r2SCAN predicts that PtPdSi2 [Pmn21] (+1.2% uniaxial strain along [100]) has a density of states within about 0.2 eV of the Fermi energy of 0.210 states/eV per atom.

PBEsol gives hexagonal Na2BaSnO4 [P-6m2, #187] (in the Na2PbSnO4 lattice) a density of states within about 0.2 eV of the Fermi energy of 0.116 states/eV per atom.